When a Ga atom (bonded to 5 O; 2.74 Å from the defect) at an O vacancy holding one H (charge +1; as H on metal; the missing O was bonded to 3 Ga; nearest metals Ga at 1.7 Å, Ga at 2.7 Å, Ga at 2.8 Å, Ga at 3.1 Å and Ga at 3.4 Å) in amorphous oxide of Ga and Zn in the atomic ratio 5:1 is calculated with LAK on r2SCAN geometries (remark: such values missed their lab check; a learned potential made the glass; the sign means little, as η is near 1), the ⁷¹Ga quadrupole coupling constant (C_Q) is 31.6 MHz.
When a Ga atom (bonded to 5 O; 3.53 Å from the defect) at an O vacancy with one H 3.0 Å away (charge -1; as H on metal; the missing O was bonded to 3 Ga; the metals nearest to the vacant site are Ga at 1.0 Å, Ga at 1.8 Å, Ga at 2.5 Å, Ga at 3.0 Å and Ga at 3.2 Å) in Ga2O3 with an amorphous structure is calculated with r2SCAN meta-GGA (remark: such values missed their lab check; a learned potential made the glass; metals trap two of the electrons; includes a lasting rearrangement of the glass), the ⁷¹Ga quadrupole coupling constant (C_Q) is 19.8 MHz and the EFG asymmetry parameter η is 0.06.
When a Ga atom (bonded to 4 O; 2.48 Å from the defect) at interstitial H (charge -1; as a hydroxyl; nearest metals Ga at 2.5 Å, In at 2.6 Å, Ga at 2.8 Å, In at 2.9 Å and Ga at 2.9 Å) in amorphous oxide of In and Ga in the atomic ratio 1:2 is calculated with HSE06 on r2SCAN geometries (remark: such values missed their lab check; a learned potential made the glass; metals trap two of the electrons, and in HSE06 such forms are almost never as stable as charge +1; includes a lasting rearrangement of the glass), the ⁷¹Ga quadrupole coupling constant (C_Q) is 18.6 MHz.
We ran LAK on r2SCAN geometries on a Ga atom (bonded to 5 O at 1.89 to 2.05 Å) in amorphous In-Ga-Zn oxide (In:Ga:Zn = 1:4:1) (defect-free, quenched sample 7) (remark: such values missed their lab check; a learned potential made the glass) and found that its ⁷¹Ga quadrupole coupling constant (C_Q) is 16.0 MHz.
We ran LAK on r2SCAN geometries on a Ga atom (with a share of the trapped electrons; neighbours O at 1.83, 1.88 and 1.97 Å; nearest metal Ga at 2.42 Å; 1.53 Å from the defect) at an O vacancy (charge 0; the missing O was bonded to 2 Ga and 1 Zn; nearest metals Ga at 1.3 Å, Ga at 1.5 Å, Zn at 2.6 Å, Zn at 3.1 Å and Zn at 3.1 Å) in amorphous oxide of Ga and Zn in the atomic ratio 1:5 (remark: such values missed their lab check; a learned potential made the glass) and found that its ⁷¹Ga quadrupole coupling constant (C_Q) is -23.3 MHz and its EFG asymmetry parameter η is 0.77.
We ran LAK on r2SCAN geometries on a Ga atom (bonded to 4 O at 1.78 to 1.90 Å) in amorphous In-Ga-Zn oxide (In:Ga:Zn = 1:2:1) (defect-free, quenched sample 7) (remark: such values missed their lab check; a learned potential made the glass) and found that its ⁷¹Ga quadrupole coupling constant (C_Q) is 22.8 MHz.
When a Ga atom (bonded to 4 O at 1.83 to 1.90 Å) (the 2nd highest in coupling of 3 such) in amorphous oxide of Ga and Zn in the atomic ratio 2:1 (quenched, defect-free, sample ID 6) is calculated with r2SCAN with semicore states (remark: such values missed their lab check; a learned potential made the glass), the ⁷¹Ga quadrupole coupling constant (C_Q) is 13.4 MHz.
When a Ga atom (bonded to 4 O; 3.68 Å from the defect) at an O vacancy with one H 3.0 Å away (charge -1; as H on metal; the missing O was bonded to 2 Ga and 1 Zn; the metals nearest to the vacant site are Zn at 1.8 Å, In at 2.0 Å, In at 2.5 Å, Ga at 3.3 Å and Ga at 3.5 Å) in amorphous In-Ga-Zn-O (In:Ga:Zn = 2:3:1) is calculated with LAK on r2SCAN geometries (remark: such values missed their lab check; a learned potential made the glass; metals trap two of the electrons, and in HSE06 such forms are almost never as stable as charge +1; includes a lasting rearrangement of the glass), the ⁷¹Ga quadrupole coupling constant (C_Q) is -16.5 MHz.
When a Ga atom (bonded to 4 O; 2.77 Å from the defect) at an O vacancy with one H 2.1 Å away (charge -1; as H on metal; the missing O was bonded to 3 Ga; the metals nearest to the vacant site are Ga at 1.7 Å, In at 1.7 Å, Ga at 2.7 Å, Ga at 3.3 Å and Ga at 3.4 Å) in amorphous oxide of In and Ga in the atomic ratio 1:1 is calculated with r2SCAN meta-GGA (remark: such values missed their lab check; a learned potential made the glass; metals trap two of the electrons, and in HSE06 such forms are almost never as stable as charge +1; includes a lasting rearrangement of the glass), the ⁷¹Ga quadrupole coupling constant (C_Q) is 12.9 MHz and the EFG asymmetry parameter η is 0.79.
We ran LAK on r2SCAN geometries on a Ga atom (bonded to 4 O; to 5 O without the defect; 3.85 Å from the defect) at an O vacancy holding one H (charge -1; as H on metal; the missing O was bonded to 3 Ga; nearest metals Ga at 2.0 Å, Ga at 2.2 Å, Ga at 2.2 Å, Ga at 3.4 Å and In at 3.5 Å) in amorphous In-Ga oxide (In:Ga = 1:5) (remark: such values missed their lab check; a learned potential made the glass; it may ionize in a larger cell; metals trap two of the electrons, and in HSE06 such forms are almost never as stable as charge +1) and found that its ⁷¹Ga quadrupole coupling constant (C_Q) is 29.9 MHz.
We ran r2SCAN meta-GGA on a Ga atom (bonded to 5 O; 3.50 Å from the defect) at interstitial H (charge +1; as a hydroxyl; nearest metals In at 2.3 Å, In at 2.6 Å, In at 2.7 Å, In at 2.7 Å and Ga at 3.0 Å) in amorphous oxide of In and Ga in the atomic ratio 2:1 (remark: such values missed their lab check; a learned potential made the glass) and found that its ⁷¹Ga quadrupole coupling constant (C_Q) is 9.1 MHz and its EFG asymmetry parameter η is 0.10.
We ran r2SCAN meta-GGA on a Ga atom (bonded to 4 O; to 5 O without the defect; 1.95 Å from the defect) at an O vacancy (charge +2; the missing O was bonded to 1 In and 2 Ga; nearest metals Ga at 2.0 Å, In at 2.6 Å, Zn at 2.8 Å, Ga at 2.8 Å and Ga at 3.2 Å) in amorphous InGaZnO4 of low density (5.24 g/cm³) (remark: such values missed their lab check; a learned potential made the glass; includes a lasting rearrangement of the glass) and found that its ⁷¹Ga quadrupole coupling constant (C_Q) is 8.9 MHz and its EFG asymmetry parameter η is 0.55.
When a Ga atom (bonded to 4 O; 2.63 Å from the defect) at interstitial H (charge -1; as a hydroxyl; nearest metals Ga at 2.5 Å, Ga at 2.6 Å, Ga at 2.6 Å, In at 2.8 Å and In at 2.8 Å) in amorphous In-Ga-Zn oxide (In:Ga:Zn = 3:2:1) is calculated with LAK on r2SCAN geometries (remark: such values missed their lab check; a learned potential made the glass; it may ionize in a larger cell; metals trap two of the electrons, and in HSE06 such forms are almost never as stable as charge +1; includes a lasting rearrangement of the glass), the ⁷¹Ga quadrupole coupling constant (C_Q) is -18.5 MHz.
When a Ga atom (bonded to 5 O; to 4 O without the defect; 2.69 Å from the defect) at an O vacancy (charge 0; the missing O was bonded to 2 Ga and 1 Zn; nearest metals Ga at 1.3 Å, Zn at 1.9 Å, Ga at 2.7 Å, Zn at 2.8 Å and In at 3.4 Å) in amorphous In-Ga-Zn-O (In:Ga:Zn = 2:1:2) is calculated with HSE06 on r2SCAN geometries (remark: such values missed their lab check; a learned potential made the glass; includes a lasting rearrangement of the glass), the ⁷¹Ga quadrupole coupling constant (C_Q) is -25.3 MHz.
We ran LAK on r2SCAN geometries on a Ga atom (bonded to 4 O; to 5 O without the defect; 2.26 Å from the defect) at an O vacancy holding one H (charge +1; as H on metal; the missing O was bonded to 1 Ga and 3 Zn; nearest metals Zn at 1.6 Å, Ga at 2.3 Å, Zn at 2.5 Å, Ga at 3.0 Å and Zn at 3.2 Å) in amorphous In-Ga-Zn oxide (In:Ga:Zn = 1:3:6) (remark: such values missed their lab check; a learned potential made the glass) and found that its ⁷¹Ga quadrupole coupling constant (C_Q) is 18.9 MHz.
We ran r2SCAN with semicore states on a Ga atom (bonded to 4 O at 1.86 to 1.94 Å) in amorphous In-Ga-Zn-O (In:Ga:Zn = 1:3:2) (quenched, defect-free, sample ID 6) (remark: such values missed their lab check; a learned potential made the glass) and found that its ⁷¹Ga quadrupole coupling constant (C_Q) is 27.8 MHz.